{"formula": "MgHgZn3S3Te2", "sg": "Cm", "xc": "PBEsol", "ΔH_f [eV per atom]": -0.61}
{"formula": "ScHgGaAl", "sg": "No. 47", "xc": "MS-PBEl", "remark": "doubtful: it includes the strain energy of another functional's geometry", "ΔH_f [eV per atom]": -0.46}
{"formula": "Sr2Ca2Cd2P2BiSb", "sg": "No. 8", "xc": "r2SCAN", "ΔH_f [eV per atom]": -1.02}
{"formula": "Cd3Mg3S5Te", "sg": "No. 156", "xc": "r2SCAN+SOC", "ΔH_f [eV per atom]": -1.16}
{"formula": "Zr2OS", "sg": "No. 194", "xc": "PBEsol", "ΔH_f [eV per atom]": -2.06}
{"formula": "Ti2Ru", "sg": "No. 63", "xc": "PET-OMAD-S (machine-learned potential)", "ΔH_f [eV per atom]": -0.52}
{"formula": "MoSSe", "sg": "No. 8", "xc": "rVV10", "ΔH_f [eV per atom]": -0.78}
{"formula": "ScTi3Sb2P2", "sg": "No. 156", "xc": "PBEsol", "ΔH_f [eV per atom]": -1.05}
{"formula": "Hg4SSe2Te", "sg": "No. 160", "xc": "PET-OMat-S (machine-learned potential)", "ΔH_f [eV per atom]": -0.15}
{"formula": "MgZrAuZn", "sg": "No. 216", "xc": "PBEsol+SOC", "ΔH_f [eV per atom]": -0.47}
{"formula": "InGa3As4", "sg": "P-4m2", "xc": "MS2", "ΔH_f [eV per atom]": -0.30}
{"formula": "MgY2Ag", "sg": "No. 99", "xc": "r2SCAN", "ΔH_f [eV per atom]": -0.11}
{"formula": "CaCd3Zn", "sg": "No. 107", "xc": "PBEsol", "ΔH_f [eV per atom]": -0.20}
{"formula": "Ta5WCN5", "sg": "P3m1", "xc": "HSE06", "ΔH_f [eV per atom]": -0.94}
{"formula": "CaZn3Te4", "sg": "P-4m2", "xc": "MS-B86bl", "ΔH_f [eV per atom]": -0.64}
{"formula": "CaHfV2O8", "sg": "No. 119", "xc": "PBEsol", "ΔH_f [eV per atom]": -2.89}